DFT results

Formula & Space group & System & Method & Remark & Result \\
\hline
intermetallic Ru2Al3 & I4/mmm, tetragonal & vacancy-mediated Rh diffusion, on Ru's site, paired with a vacancy of Ru & RPBE on r²SCAN geometries & not checked against measurements & vacancy–solute binding energy, positive for attraction 0.07 eV \\
rhenium & P63/mmc, hexagonal & - & PBEsol + non-self-consistent spin-orbit coupling on rescaled r²SCAN geometries & not checked against measurements & area-normalized bulk ballistic conductance G_bal/A along [10-10] at 300 K 0.974 ×10¹⁵ S/m² \\